MoCl5 + SiH2Cl2 → MoHCl4 + SiHCl3 (gas-phase ligand exchange)
functional: r2SCAN-D4//ωB97X-D3(BJ)
remark: not checked against measurements
enthalpy change from reactants to products at 298 K: -26.0 kJ mol⁻¹

the gas-phase reaction CF2O → CFO + F
functional: CCSD(T)//PBE0-D3(BJ)
molar enthalpy of reaction at 298 K: 502.9 kJ mol⁻¹

gas-phase reaction Nb(NtBu)(NEt2)3 → Nb(NtBu)H(NEt2)2 + EtN=CHMe
functional: r2SCAN-D4//PBE0-D3(BJ)
remark: not checked against measurements
reaction enthalpy change, ΔH_rxn (298 K): 160.9 kJ mol⁻¹

gas-phase reaction MoH2Cp2 + cyclo[OSiH2OSiH2] → MoH(OSiH2OSiH3)Cp2, second reactant: a molecular model of a siloxane ring of two Si; surface modeled: silica
functional: ωB97M-V//ωB97X-D3(BJ)
remark: not checked against measurements
enthalpy change from reactants to products at 298 K: -24.3 kJ mol⁻¹
Gibbs free energy of the products relative to the reactants at 100 °C and 1 bar: 29.1 kJ mol⁻¹
Gibbs free energy of the products relative to the reactants at 200 °C and 1 bar: 44.6 kJ mol⁻¹
Gibbs free energy of the products relative to the reactants at 300 °C and 1 bar: 60.1 kJ mol⁻¹
Gibbs free energy of the products relative to the reactants at 400 °C and 1 bar: 75.5 kJ mol⁻¹